When P at the N position (P_N) in ordered Sc0.125Al0.875N (Cm) (ordered alloy, Wyckoff position 2a, coordinated by 4 Al at an average distance of 1.94 Å) is calculated with DD-RSH-CAM, the distance from the P atom to its nearest neighbour, Al (charge 0) is 2.24 Å and the displacement of the P atom from the lattice site (charge 0) is 0.03 Å.